DFT results

amorphous InGaZnO4 with 6.9 OH per nm², reaction O-H* + O-SiMe2(NMe2)* → (O)2SiMe2* + HNMe2 (later ligand exchange; following O-H* + SiMe2(NMe2)2 → O-SiMe2(NMe2)* + HNMe2; the grafted Si is bonded to one O of the surface), 1.16 nm² cell
functional: rev-vdW-DF2//r2SCAN+rVV10
remark: r2SCAN+rVV10 missed its lab check on barriers; a higher saddle may lie on the way; may be largely strain; one patch of a glass that a learned potential made; the saddle covers only part of the step
activation barrier: 1.07 eV

amorphous Si₃N₄ surface with 4.3 NH₂ nm⁻² and 4.3 NH nm⁻², Ge2H6 adsorbed, A = 1.16 nm² per cell
functional: transition-state theory on ωB97M-V//r2SCAN+rVV10
remark: not checked against measurements; one patch of a glass that a learned potential made; the slab has a lower form
Arrhenius activation energy of molecular desorption (250 °C): 0.46 eV
log10 of the rate constant of molecular desorption in s⁻¹ (150 °C): 10.5
log10 of the rate constant of molecular desorption in s⁻¹ (250 °C): 11.6
log10 of the rate constant of molecular desorption in s⁻¹ (350 °C): 12.3
log10 of the rate constant of molecular desorption in s⁻¹ (450 °C): 12.8

hexagonal La₂O₃ [P-3m1], point defect Fe_La, ground-state structure at each charge state q
functional: HSE06
remark: the supercell may bias an open shell's anisotropy; not checked against measurements
change in formation energy at a hydrostatic volume change of -1.5% (charge +2, Fermi level at the valence band top): -10 meV
change in formation energy at a hydrostatic volume change of +1.5% (charge +2, Fermi level at the valence band top): -2 meV
change in formation energy at -2% biaxial strain in the (001) plane (charge +2, Fermi level at the valence band top): -256 meV
change in formation energy at +2% biaxial strain in the (001) plane (charge +2, Fermi level at the valence band top): 340 meV
change in formation energy at -1% strain under uniaxial stress along [100] in the most favourable orientation (charge +2, Fermi level at the valence band top): 13 meV
change in formation energy at +1% strain under uniaxial stress along [100] in the most favourable orientation (charge +2, Fermi level at the valence band top): 35 meV

intermediate in the aqueous cleavage of the Si-H bond of SiH3-H by HF2⁻, 3 further explicit waters, etchant at 1 mol/L, associative path; at this point: adduct
functional: ωB97M-V/SMD//B3LYP-D4
Si-H Wiberg bond order (bond to the leaving group): 0.77
intrinsic atomic orbital charge on the central Si: 0.70 e
intrinsic atomic orbital charge on the leaving H: -0.29 e
Si-F Wiberg bond order (new bond): 0.28

initially clean, siloxane-capped alpha-quartz SiO₂(0001) after adsorption of 3.5 × 10¹⁴ HF molecules/cm², surface area of 1.44 nm² per cell
functional: RPBE//r2SCAN+rVV10
remark: a rebuilt layer, which a real surface needn't reach
shift of the vacuum level from the unmodified surface (against the potential deep in the slab): -0.32 eV

clean molybdenum (110) surface, diethyl sulfide adsorbed, 1.12 nm² surface unit cell, gas-phase pressure of 10 Pa
functional: transition-state theory on optB88-vdW//r2SCAN+rVV10
remark: not checked against measurements
log10 of the equilibrium fractional coverage by the intact molecule, ignoring reactions (250 °C): 0.0

single Sr atom on free-standing ML 1H-TaS₂ with one empty S column
functional: rev-vdW-DF2
remark: the same calculation in r2SCAN+rVV10 missed its lab check
energy relative to the free atom (at the transition state for passing through): -0.64 eV
energy relative to bulk Sr (at the transition state for passing through): 0.94 eV
energy relative to an adatom on the pristine sheet (at the transition state for passing through): 4.10 eV

Rh [Fm-3m], point defect Bᵢ
functional: r2SCAN
remark: not checked against measurements
formation energy relative to that of B's most stable site: 0.00 eV

sp²-bonded a-BN, reaction B-N + H2 → B-H + H-N of one molecule with one B-N bond, single 1.48 Å bond picked for low TS energy, attacked B 3-fold coordinated by N, leaving N 3-fold coordinated by B with its other bonds at 102° and 143° to this one
functional: r2SCAN+rVV10
remark: the glass is a bond-switching model; other bonds change too
zero-point correction to the reaction energy (from the free gas and the empty glass): 0.31 eV

polar orthorhombic (Pca21) HfO2 with Al on 6.25% of the cation sites and compensating vacancies on 1.56% of the O sites, stress-free, one quasi-random Hf30Al2O63 cell, uniform polarization reversal with the polar and spacer layers swapping roles
functional: r2SCAN
remark: not checked against measurements
energy of the reversed state relative to the start, with the dopants left in place: 22.2 meV per formula unit
spontaneous polarization (half the charge switched along c): 42.3 μC/cm²

amorphous WO₃ surface bearing 4.1 OH groups per square nanometer, a model of the native oxide on W metal, reaction O-H* + Ru(acac)2(CO)2 → O-Ru(acac)(CO)2* + Hacac (Ru(acac)2(CO)2 = bis(acetylacetonato)dicarbonylruthenium), A = 1.46 nm² per cell
functional: optB88-vdW//r2SCAN+rVV10
remark: not checked against measurements; one patch of a glass that a learned potential made
reaction energy (from the separated reactants to the adsorbed products): -1.12 eV
reaction energy (from the separated reactants to the separated products): -0.16 eV
desorption energy of the gaseous product: 0.97 eV

gas-phase dissociative ionization e⁻ + Mo(NCMe)2 → Mo(NCMe)⁺ (rearranged) + MeCN + 2 e⁻, NCMe: acetonitrile
functional: r2SCAN-D4//ωB97X-D3(BJ)
remark: not checked against measurements; an electronic state is unsure
thermochemical threshold energy at 0 K: 6.19 eV

clean ruthenium (0001) surface, reaction Ru(cymene)(chd) → C16H21Ru* + H* (by C-H scission; Ru(cymene)(chd) = (1,3-cyclohexadiene)(p-cymene)ruthenium) at a full inhibitor layer of acetylacetone (enol) (bound by Hacac → C5H7O2* + ½ H2; 2.5 per nm²), 1.57 nm² surface unit cell, gas-phase pressure of 10 Pa
functional: transition-state theory on r2SCAN+rVV10
remark: not checked against measurements; the inhibitors move aside, over an unknown barrier; with estimated vibrations
Arrhenius activation energy of the reaction from the adsorbed state (250 °C): 1.75 eV
log10 of the prefactor of the reaction from the adsorbed state in s⁻¹ (250 °C): 12.3
log10 of the rate constant of the reaction from the adsorbed state in s⁻¹ (250 °C): -4.6
log10 of the reaction probability per collision (250 °C): -14.5

Si-terminated C54 TiSi2(010) with 16.0 O atoms per nm², deposited at random and annealed, mean of 2 samples, cut with its top layer 0.72 Å above the next (Ti) layer, 163 Å² surface cell, with a the shortest axis and c the longest
functional: PBEsol + Boltzmann transport
remark: the same calculation in r2SCAN missed its lab check on pure metals; the bare face reconstructs in this cell
diffuseness 1 - p of electron scattering (share of drift momentum lost, 0 if specular): 0.769
added resistivity times thickness per surface of a thick film (averaged over current directions): 14.91 μΩ cm nm
added resistivity times thickness per surface of a thick film (current along [100]): 14.47 μΩ cm nm
added resistivity times thickness per surface of a thick film (current along [001]): 15.36 μΩ cm nm

zinc-blende GaSb [F-43m], B on Ga's site, neutral, 1e20 defects/cm³
functional: r2SCAN + T-matrix and Boltzmann transport
remark: this method missed its lab check
lattice thermal conductivity at 300 K (with only the defect's mass change): 31.3 W/(m K)
lattice thermal conductivity at 300 K (with only the defect's force-constant change): 28.0 W/(m K)

Al₂MgO₄ spinel [Fd-3m], point defect Hf_Al
functional: HSE06
remark: a lower state may be missing; this method missed its lab check on levels
emission width at 300 K (hole capture at charge 0): 0.78 eV

ZrO₂:(Ba,Ta) in the polar Pca2₁ phase, on 3.12% and 6.25% of cation sites respectively, σ = 0, single SQS configuration, Zr₂₉Ta₂BaO₆₄
functional: r2SCAN+rVV10
effective coordination number of Ta: 6.7
mean bond length of Ta: 2.050 Å
effective coordination number of Zr: 6.7
mean bond length of Zr: 2.146 Å
effective coordination number of Ba: 7.0
mean bond length of Ba: 2.497 Å

m-HfO₂, point defect C_O, charge +3, spin 1/2, on the O site with 3 Hf at a mean 2.08 Å, about C1 symmetry, nucleus: Hf with 7 O at 2.07 to 2.20 Å, 2.91 Å from the atom with the most spin
functional: PBEsol on HSE06 geometries
remark: the isotropic part lacks core polarization
isotropic ¹⁷⁷Hf hyperfine coupling a: 16.4 MHz
axial ¹⁷⁷Hf hyperfine coupling b (A∥ = a + 2b): 2.04 MHz

N_O defect in a-In-Ga-Zn-O with a cation ratio of In:Ga:Zn = 2:1:1, charge -1, as a nitride ion, with N bonded to Ga at 1.90 Å, Zn at 2.09 Å, In at 2.12 Å, In at 2.20 Å
functional: r2SCAN
remark: a learned potential made the glass
highest harmonic wavenumber of the defect's atoms, with the host held: 686 cm-1
Bader charge of that N: -1.53 e

TaN [P-62m], Fᵢ diffusion, the diffusing fluorine pushes a host nitrogen atom off its site and takes its place along the way
functional: PBEsol on rescaled r2SCAN geometries
remark: not checked against measurements; a lower path may have been missed
migration barrier for diffusion in three dimensions (without zero-point energy): 4.41 eV
migration barrier for diffusion in three dimensions (with zero-point energy from r2SCAN): 4.40 eV

zinc-blende InP [F-43m], vacancy of In next to a vacancy of P, charge +1, spin 1/2, about Cs symmetry, nucleus: P with 4 In at 2.55 to 2.57 Å, 4.07 Å from the atom with the most spin
functional: DD-PBE0 on HSE06 geometries
net spin on the atom (in its Voronoi cell): 0.043 electrons

HfO₂:(Y,Nb) in the polar Pca2₁ phase, on 6.25% and 6.25% of cation sites respectively, (001) film, equibiaxial strain +2%, one SQS realization, cell contents Hf₂₈Y₂Nb₂O₆₄
functional: r2SCAN
remark: not checked against measurements
mean static permittivity (at fixed strain): 26.1
static permittivity normal to the film (at fixed strain): 26.8
mean optical permittivity: 4.75
static permittivity along the long axis a (at fixed strain): 20.9
static permittivity along b (at fixed strain): 30.6
static permittivity along the polar axis c (at fixed strain): 26.8

dissociative ionization of gaseous SbBr₂(NH₂) by electron impact to give SbBr₂ + NH₂⁺ + 2 e⁻
functional: B2GP-PLYP-D3(BJ)//ωB97X-D3(BJ)
remark: not checked against measurements
thermochemical threshold energy at 0 K: 13.84 eV

O at the Σ7(321)[-111] symmetric tilt GB in fcc Cu, interstitial, 4.18 solute atoms/nm²
functional: LAK + Landauer transport
remark: the same calculation in r2SCAN missed its lab check on pure metals' clean boundaries; the solute changed the boundary's structure; may not be converged
specific resistance added to the clean boundary's: 0.537 fΩ m²
specific resistance: 0.699 fΩ m²
mean electron reflection probability: 44.4 %
Landauer conductance per area: 0.6343 ×10¹⁵ S/m²

TiBr₄ + AlH₃ → TiHBr₃ + AlH₂Br (gas-phase ligand exchange)
functional: ωB97M-V//ωB97X-D3(BJ)
remark: not checked against measurements
reaction enthalpy at 298 K: 0.0 kJ/mol
Gibbs energy of reaction at 100 °C and 1 bar: -13.4 kJ/mol
Gibbs energy of reaction at 200 °C and 1 bar: -17.5 kJ/mol
Gibbs energy of reaction at 300 °C and 1 bar: -21.7 kJ/mol
Gibbs energy of reaction at 400 °C and 1 bar: -26.0 kJ/mol

In₃Lu₅ [P6₃/mcm], r2SCAN-relaxed structure
functional: r2SCAN + spin-orbit coupling
remark: a lower, magnetic state may exist
mean Fermi velocity: 2.09 ×10⁵ m/s

amorphous gallium-zinc oxide (2:1 Ga:Zn), O atom (neighbours Ga at 1.81 Å (which has 4 O), Ga at 1.90 Å (4 O), Ga at 2.14 Å (5 O); 2.38 Å from the defect) at an O vacancy (charge +1; the missing O was bonded to 2 Ga and 1 Zn; nearest metals Zn at 1.6 Å, Ga at 1.7 Å, Ga at 3.1 Å, Ga at 3.3 Å and Ga at 3.3 Å)
functional: r2SCAN
remark: not checked against measurements; a learned potential made the glass; this form is never the stable one in HSE06
isotropic ¹⁷O hyperfine coupling: -48.8 MHz
principal ¹⁷O hyperfine value (smallest in size): -35.6 MHz
principal ¹⁷O hyperfine value (middle in size): -35.7 MHz
principal ¹⁷O hyperfine value (largest in size): -75.0 MHz

LaF₃ (0001) surface, reaction La* + 3 F* + H2(g) → La vacancy + LaHF2(g) + HF(g) at a top La atom (originally bonded to 9 F), surface area of 1.33 nm² per cell
functional: rev-vdW-DF2//r2SCAN+rVV10
remark: r2SCAN+rVV10 missed its lab check on which materials etch
overall reaction energy per atom removed: 7.81 eV

IrSi [Pnma], point defect Va_Ir
functional: RPBE + transition-state theory with r2SCAN vibrations
remark: the same calculation in r2SCAN missed its lab check on diffusion in compounds; the perfect crystal would probably distort at 0 K; a lower path may exist; the crystal distorts easily, so it may depend on the cell
log10 of the defect's own diffusion coefficient in cm²/s at 300 °C (along a): -24.9

the gas-phase dissociation Ir(CO)(PH3) → Ir(PH3) + CO
functional: PBE0-D3(BJ)//ωB97X-D3(BJ)
remark: not checked against measurements
bond dissociation energy at 0 K: 2.58 eV

otherwise clean Si(001)-2×1, reaction SnCl3* → SnCl2* + Cl* (decomposition of an adsorbed fragment; the group's Cl moves to a surface Si atom that is three or more bonds from its site, and its Sn atom bonds to a surface Si atom that is three or more bonds from its site) at the two atoms of one dimer (Si-SnCl3 and Si-Cl), 2.36 nm² cell
functional: rev-vdW-DF2//r2SCAN+rVV10
remark: r2SCAN+rVV10 missed its lab check on barriers; a higher saddle may lie on the way; the saddle covers only a later part of the step; the surface rearranged as it relaxed
activation barrier (from the start of the path): 0.16 eV
reverse barrier: -0.02 eV
overall barrier (largest rise from any state to a later one): 0.18 eV

gaseous Ir(CO)3
functional: PBE0-D3(BJ)
dipole moment: 0.43 D
HOMO energy: -6.28 eV
computed HOMO-LUMO gap: 2.72 eV
zero-point energy: 63.7 kJ/mol
standard entropy at 298 K: 375 J/(mol K)
harmonic wavenumber of the strongest infrared band: 2099 cm-1